Calculated properties

Formula & Symmetry & Theory & Remark & Result \\
\hline
PbCu$_2$SiTe$_4$ & I222, orthorhombic & B1WC & doubtful & computed smallest direct gap 0.879 eV; median energy of the optical transitions 3.695 eV \\
Sc$_3$Pt$_2$Ga & Immm, orthorhombic & GGA-PBEsol & - & density of states within about 0.2 eV of the Fermi level 0.545 states/eV per atom \\